Formula & Space group & Method & Volume [Å³/atom] \\
\hline
Ni$_9$Mn$_2$Cr & P4/mmm & DFT (r2SCAN) & 11.1 \\
Zn$_2$Pt$_3$Pd$_4$ & C2/m & DFT (r2SCAN) & 14.7 \\
Sn$_2$PdNiLa & P4/nmm & DFT (r2SCAN) & 21.6 \\
Mo$_5$NbTi$_2$ & I4/mmm & DFT (r2SCAN) & 15.9 \\
Ti$_2$PuLi$_3$Se$_6$ & C2/m & DFT (r2SCAN) & 20.8 \\
NiPtCu3 & Pnma & DFT (r2SCAN) & 12.1 \\
Al$_2$GaAg$_3$ & P2$_1$/m & DFT (r2SCAN) & 16.6 \\
C20H18B2N2O12 & P-1 & r2SCAN+rVV10 & 9.1 \\